{"formula": "α-trigermanium tetranitride", "case": "+2% biaxial strain parallel to (0001), zero out-of-plane strain", "xc": "LDA", "mean electron mass [m_e]": 0.24}
{"formula": "TiTaRu₂", "sg": "P2/m, monoclinic", "xc": "PBEsol", "density of states within about 0.2 eV of the Fermi level [states/eV per atom]": 0.867, "mean Fermi velocity [10⁵ m/s]": 4.800}
{"formula": "SrCaZrTiO₆", "sg": "P-42c, tetragonal", "xc": "r2SCAN", "volume [Å³/atom]": 12.5}
{"formula": "Ag₂CdHgAs₂S₆", "sg": "P1, triclinic", "xc": "LDA", "energy of formation [eV/atom]": -0.30}
{"formula": "Mo₂Re₂S₅Se₃", "sg": "Pm, monoclinic", "case": "uniaxial [010] strain of +1.6%", "xc": "PBE+D3(BJ)", "lattice constant a [Å]": 5.506, "lattice constant b [Å]": 3.202, "lattice constant c [Å]": 12.27, "density [g/cm³]": 7.381, "mean distance to the nearest neighbour [Å]": 2.422, "shortest distance from Mo to its first shell of neighbours [Å]": 2.384}
{"formula": "SrPd2Ge2", "sg": "I4/mmm", "xc": "PET-OMat-S (machine-learned potential)", "volume [Å³/atom]": 20.5}
{"formula": "AlIn₂GaO₆", "sg": "R3, rhombohedral", "case": "(0001) biaxial strain, ε = -4.5%", "xc": "r2SCAN", "theoretical smallest direct gap [eV]": 3.252}
{"formula": "Nb2ZrTi2N5", "sg": "Cm", "xc": "PBE", "density [g/cm³]": 6.919, "mean distance to the nearest neighbour [Å]": 2.133, "lattice constant a [Å]": 9.779, "lattice constant b [Å]": 4.401, "lattice constant c [Å]": 6.946, "β of the conventional cell [°]": 134.7}